| Formula | Space group | Theory | max. harvester FoM e$_{31}$,f²/ε [GPa] | Hydrostatic piezoelectric charge coefficient [pC/N] | Largest shear component of the piezoelectric tensor d$_{ij}$ [pC/N] | Maximum thickness-shear electromechanical coupling coefficient k² [%] |
|---|---|---|---|---|---|---|
| orthorhombic SrIBr | Pnma, No. 62 | a symmetry test for piezoelectricity | 0.0 | 0.0 | 0.0 | 0.0 |
| tetragonal LiYO$_2$ | I4$_1$/amd, No. 141 | a symmetry test for piezoelectricity | 0.0 | 0.0 | 0.0 | 0.0 |